First-principles data

| Formula | Space group | Theory | R2SCAN gap without the coupling [eV] | expt. |
|---|---|---|---|---|
| monoclinic NH₄La(C₂O₄)(SO₄)·H₂O | No. 14 | r²SCAN | 3.94 | - |
| trigonal BaZnAsH | No. 156 | r²SCAN | 1.42 | - |
| tetragonal C₁₀H₆Cl₆N₂Zn | No. 117 | r²SCAN | 3.42 | - |
| C12H17PS3 | P21 | r²SCAN | 3.28 | - |
| monoclinic ordered In₀.₅Al₀.₅F₂ | No. 15 | r²SCAN | 2.80 | - |
| GeTe2 | Fdd2 | r²SCAN | 0.82 | GeTe2 (phase not stated): optical gap 0.81 eV (film, annealed at 120 °C, partly crystallised, Tauc plot) |
| TlReO4 | P21/c | r²SCAN | 3.55 | - |
| triclinic C₂₂H₁₆Ag₄N₁₄O₁₂ | No. 2 | r²SCAN | 2.66 | - |